Simulation summary

formula  symmetry  method  per-atom electron population of the occupied Br(4p) states  occupied Br 4p band centre relative to the VBM [eV]
La4OsBr4  C2/c  r2SCAN+rVV10  5.3  -5.23